Simulation summary

Q: What does ωB97M-V/SMD//B3LYP-D4 give for the intermediate in the aqueous oxidation of the Si-Si bond of SiH2(SiH3)-SiH3 (a cluster model of silicon) by H2O2 with F⁻ (3 further explicit waters, etchant at 1 mol/L, its parts already together, multistep oxidation; at this point: with the bond whole)?
A: The Wiberg bond order (WBO) of the silicon–silicon bond to the leaving group is 0.94, the central Si atomic charge (IAO) is 0.15 e and the partial charge on the leaving silicon from intrinsic atomic orbital analysis is 0.52 e.

Q: What does ωB97M-V/SMD//B3LYP-D4 give for the second transition state in the aqueous cleavage of the Si-Si bond of Si(SiH3)(CH3)(OH)-SiH3 (a cluster model of silicon with carbon) by F⁻ (3 further explicit waters, etchant at 1 mol/L, associative path; at this point: Si-Si breaks)?
A: The Wiberg bond order (WBO) of the silicon–silicon bond to the leaving group is 0.21, the central Si atomic charge (IAO) is 1.38 e and the partial charge on the leaving silicon from intrinsic atomic orbital analysis is -0.25 e.

Task: estimate the ωB97M-V/SMD//B3LYP-D4 result for the first transition state in the aqueous cleavage of the Si-Si bond of Si(SiH3)3-SiH3 (a cluster model of silicon) by HF (3 further explicit waters, etchant at 1 mol/L, associative path; at this point: Si-F forms).
Answer: Wiberg bond order (WBO) of the silicon–silicon bond to the leaving group 0.97, central Si atomic charge (IAO) 0.03 e, partial charge on the leaving silicon from intrinsic atomic orbital analysis 0.42 e and Si-F WBO (bond being formed) 0.13

Q: What does ωB97M-V/SMD//B3LYP-D4 give for aqueous-phase Si(OSiH3)(SiH3)2-SiH3 (before the bond indicated by the dash is attacked)?
A: The Wiberg bond order (WBO) of the silicon–silicon bond to the leaving group is 0.96, the central Si atomic charge (IAO) is 0.50 e, the partial charge on the leaving silicon from intrinsic atomic orbital analysis is 0.36 e, the HOMO energy is -9.349 eV and the LUMO energy (may be a diffuse state) is 0.700 eV.

Task: estimate the ωB97M-V/SMD//B3LYP-D4 result for the intermediate in the aqueous cleavage of the Si-Si bond of Si(SiH3)2(OH)-SiH3 (a cluster model of silicon) by F⁻ (4 further explicit waters, etchant at 1 mol/L, associative path; at this point: adduct).
Answer: Wiberg bond order (WBO) of the silicon–silicon bond to the leaving group 0.96, central Si atomic charge (IAO) 0.50 e, partial charge on the leaving silicon from intrinsic atomic orbital analysis 0.39 e and Wiberg bond order of the new Si–F bond 0.15

Task: estimate the ωB97M-V/SMD//B3LYP-D4 result for the first transition state in the aqueous oxidation of the Si-Si bond of SiH2(OH)-Si(SiH3)3 (a cluster model of silicon) by H2O2 (3 further explicit waters, etchant at 1 mol/L, multistep oxidation; at this point: Si-O forms and H transfer).
Answer: Wiberg bond order (WBO) of the silicon–silicon bond to the leaving group 0.89, central Si atomic charge (IAO) 0.92 e, partial charge on the leaving silicon from intrinsic atomic orbital analysis -0.24 e and Si-O WBO (bond being formed) 0.32

Q: What does ωB97M-V/SMD//B3LYP-D4 give for the intermediate in the aqueous oxidation of the Si-Si bond of SiF-Si across the dimer of a nine-atom cage cut from Si(100) and capped with H (a cluster model of silicon) by H2O2 (3 further explicit waters, etchant at 1 mol/L, multistep oxidation; at this point: adduct)?
A: The Wiberg bond order (WBO) of the silicon–silicon bond to the leaving group is 0.73, the central Si atomic charge (IAO) is 0.77 e, the partial charge on the leaving silicon from intrinsic atomic orbital analysis is -0.09 e and the Wiberg bond order of the new Si–O bond is 0.59.

Q: What does ωB97M-V/SMD//B3LYP-D4 give for the second transition state in the aqueous cleavage of the Si-Si bond of SiH2(OH)-SiF3 (a cluster model of silicon) by OH⁻ (3 further explicit waters, etchant at 1 mol/L, associative path; at this point: Si-Si breaks)?
A: The Wiberg bond order (WBO) of the silicon–silicon bond to the leaving group is 0.49, the central Si atomic charge (IAO) is 1.17 e and the partial charge on the leaving silicon from intrinsic atomic orbital analysis is 1.23 e.